| Crystal | Case | Method | Remark | Bond length Ga-Cl [Å] | Shortest bond length Ga-Cu (to the surface) [Å] | Longest bond length Ga-Cu (to the surface) [Å] | Height above the adsorbate-free surface's top heavy atom [Å] |
|---|---|---|---|---|---|---|---|
| bare Cu(111) surface | Ga atom (in ClGa; bonded to Cl, and to 3 Cu of the surface) of reacted GaCl3 (split into ClGa (on Cu) and 2 × Cl (on Cu)), adsorbate coverage of 1.14 per nm² | r2SCAN+rVV10 | other products may be lower | 2.12 | 2.38 | 2.43 | 1.9 |